We ran GAM on AgNiI4 in C2 (+4.5% shear strain between [010] and [100]) and found that its maximum local spin moment is 1.157 μ_B.
When Mg3Mn3Se2Te4 in P3m1 is calculated with HSE12s, the maximum local spin moment is 4.596 μ_B.
When KIrF6 in R-3m is calculated with mBJ, the maximum local spin moment is 1.518 μ_B and the median optical excitation energy is 8.182 eV.
When CdCr2Se4 in Fd-3m (with the lattice vectors of CdCr2S4) is calculated with HSE03, the maximum local spin moment is 3.028 μ_B.